Simulation summary

We ran r2SCAN on a (001) film of NiSi (about 11 Å thick) and found that its density of electronic states g(E) within roughly 0.2 eV on either side of the Fermi level is 0.350 states/eV per atom.

When MnGe2 (I4/mcm, #140) is calculated with LDA, the density of electronic states g(E) within roughly 0.2 eV on either side of the Fermi level is 0.652 states/eV per atom, the spin polarisation in the vicinity of the Fermi level is 0.28 % and the largest local spin magnetic moment μ_spin is 1.587 μB.

When Sn4Co3(10-11) (R-3m, #166) (t_film = 10.3 Å) is calculated with r2SCAN, the density of electronic states g(E) within roughly 0.2 eV on either side of the Fermi level is 0.887 states/eV per atom.

When AlPt2CaSi(1 0 0) (P4/nmm, #129) (t_film = 8.3 Å) is calculated with HSE06, the density of electronic states g(E) within roughly 0.2 eV on either side of the Fermi level is 0.361 states/eV per atom.

We ran PBEsol on a (100) film of Pd2SrSi2 (approx. thickness 8 Å, Zn instead of the outermost Pd) and found that its density of electronic states g(E) within roughly 0.2 eV on either side of the Fermi level is 0.386 states/eV per atom.

We ran r2SCAN+rVV10 on Ga2Sc6N(1 1 1) (Fm-3m, #225) (t_film = 5.0 Å) and found that its density of electronic states g(E) within roughly 0.2 eV on either side of the Fermi level is 1.216 states/eV per atom.

We ran r2SCAN+rVV10 on HfRuNiSi2 (I-4m2) and found that its density of electronic states g(E) within roughly 0.2 eV on either side of the Fermi level is 0.420 states/eV per atom.

We ran r2SCAN on MnYC2(11-20) (P6_3/mmc, #194) (t_film = 5.0 Å) (remark: doubtful: the cells may differ in a second way, such as a distortion that only some of them made, so their differences needn't come from the stated change) and found that its density of electronic states g(E) within roughly 0.2 eV on either side of the Fermi level is 0.387 states/eV per atom, its spin polarisation in the vicinity of the Fermi level is 4.44 % and its largest local spin magnetic moment μ_spin is 2.442 μB.

When a (010) film of AgPd5 (approx. thickness 12 Å, Au instead of the outermost Pd) is calculated with LDA, the density of electronic states g(E) within roughly 0.2 eV on either side of the Fermi level is 1.078 states/eV per atom.

We ran r2SCAN-L on V2TiN(1 0 0) (P4/nmm, #129) (t_film = 9.0 Å) and found that its density of electronic states g(E) within roughly 0.2 eV on either side of the Fermi level is 0.917 states/eV per atom.

We ran HSE06 on Cr2V3(0 0 1) (I4/mmm, #139) (t_film = 7.3 Å) and found that its density of electronic states g(E) within roughly 0.2 eV on either side of the Fermi level is 0.721 states/eV per atom.

When Pd3Pt4(0 1 0) (Immm, #71) (t_film = 9.8 Å) is calculated with HSE06, the density of electronic states g(E) within roughly 0.2 eV on either side of the Fermi level is 1.082 states/eV per atom.